Simulation summary

crystal, symmetry, theory, remark, ΔH_f [eV atom⁻¹]
spinel CdIn2O4, Fd-3m, PBEsol+D3, doubtful: it includes the strain energy of another functional's geometry, -1.6
tetragonal TiMoC (titanium molybdenum carbide), No. 109, PET-OMat-S (machine-learned potential), -, -0.4
monoclinic intermetallic Pt4Mg5Ga, No. 12, PET-OMat-S (machine-learned potential), -, -0.7
orthorhombic Co2VSiGe, No. 63, PBEsol, -, -0.2
tetragonal intermetallic Ni4CuAl5, No. 123, HSE06, doubtful: it includes the strain energy of another functional's geometry, -0.6
tetragonal HfZrPt2AlBi, No. 82, r2SCAN, -, -1.0
trigonal intermetallic FeCo7Ni2, No. 156, MACE-MPA-0 (machine-learned potential), -, 0.0
Ni3Ti-type TiPt3, -, vdW-DF3-opt1, doubtful: it includes the strain energy of another functional's geometry, -0.9
rhombohedral BaTi4S8 (barium titanium sulfide), No. 166, BLYP, doubtful: it includes the strain energy of another functional's geometry, -1.6
tetragonal intermetallic Ni8Au, No. 139, MACE-MPA-0 (machine-learned potential), -, 0.1
TaPtCu4, F-43m, r2SCAN+SOC, -, -0.2
La2Cu4AsP3, Amm2, PBEsol, -, -0.8
monoclinic TaPtS2Se2, No. 8, PET-OMat-S (machine-learned potential), doubtful: it includes the strain energy of another functional's geometry, -0.6
Mg3WRh4, I4/mmm, r2SCAN+D3(BJ)-ATM, doubtful: it includes the strain energy of another functional's geometry, -0.5
monoclinic Ba3Sr3Ir3Al2Ga, No. 8, SG4, -, -0.3
Ba2MgF6, P-3m1, HSE06, -, -3.9
orthorhombic SnSeTe, No. 62, HSE06, doubtful: it includes the strain energy of another functional's geometry, -0.2
tetragonal intermetallic Sc2MoGa5, No. 107, r2SCAN, -, -0.4
kagome-staircase Ni3V2O8, -, r2SCAN+rVV10, -, -2.0
tetragonal intermetallic Ba2SrIn, No. 123, r2SCAN, -, -0.3
monoclinic Na2Ge2BiSbTe6, No. 8, PET-MAD-S 1.6 (machine-learned potential), -, -0.4
orthorhombic intermetallic ScPtIn2, No. 63, r2SCAN+SOC, doubtful: it includes the strain energy of another functional's geometry, -0.8
orthorhombic V5InC2 (vanadium indium carbide), No. 71, AM05, doubtful: it includes the strain energy of another functional's geometry, -0.3
BaCo2B2, I4/mmm, MACE-MPA-0 (machine-learned potential), -, -0.2
tetragonal intermetallic Ir2InGa, No. 123, MACE-MPA-0 (machine-learned potential), -, -0.2
trigonal intermetallic Ta2Nb2Cr3, No. 156, r2SCAN, -, 0.1
Sr2Ag2ZrSe5, C2/m, PBEsol, -, -1.2
tetragonal SrPd4Si4 (strontium palladium silicide), No. 87, optB86b-vdW, doubtful: it includes the strain energy of another functional's geometry, -0.6
orthorhombic Hg4ZnSe2Te3, No. 44, PET-MAD-S 1.6 (machine-learned potential), -, -0.3
orthorhombic intermetallic TaNbAu, No. 46, r2SCAN, -, 0.1
Cd2SiF8, C2/m, PET-MAD-S 1.6+D3(BJ) (machine-learned potential), -, -2.9
rhombohedral AuCuF6 (gold copper fluoride), No. 148, r2SCAN, -, -1.3